First-principles data

PBE0-D3(BJ)/SMD//B3LYP-D4 with no outer waters gives the aqueous equilibrium [Cu(H2O)6]²⁺ + C6H6NO6³⁻ ⇌ [Cu(C6H6NO6)(H2O)2]⁻ + 4 H2O (ligand, in any protonation state: nitrilotriacetate) (remark: the same calculation in ωB97M-V/SMD missed its lab check; the method's mean absolute error on like measurements is 10.0 log units) a log10 of the binding constant at 25 °C of 35.8.
ωB97M-V/C-PCM//B3LYP-D4 with no outer waters predicts that the aqueous-phase ligand substitution [Ge(H2O)4]²⁺ + C2O4²⁻ → [Ge(C2O4)(H2O)] + 3 H2O (ligand, in any protonation state: oxalate) (remark: the same calculation in ωB97M-V/SMD missed its lab check) has a log10 of the binding constant at 25 °C of 38.9.
ωB97M-V/SMD//B3LYP-D4 with 12 explicit outer waters plus a DLPNO-CCSD(T) correction found without them gives [Ir(H2O)6]^3+ + C2H2N3^- <=> [Ir(C2H3N3)(OH)(H2O)4]^2+ + H2O (aqueous) (ligand, in any protonation state: 1,2,4-triazole) (remark: the same calculation in ωB97M-V/SMD missed its lab check; the method's mean absolute error on like measurements is 2.3 log units) a log10 of the binding constant at 25 °C of 19.6.
ωB97M-V/SMD//B3LYP-D4 with 12 explicit outer waters predicts that the reaction [Mn(NO3)(H2O)5]⁺ + NO3⁻ ⇌ [Mn(NO3)2(H2O)4] + H2O in water (ligand, in any protonation state: nitrate) (remark: this method missed its lab check; the method's mean absolute error on like measurements is 2.5 log units) has a log10 of the binding constant at 25 °C of 2.1 and a standard Gibbs energy of reaction at 25 °C of -12.0 kJ/mol.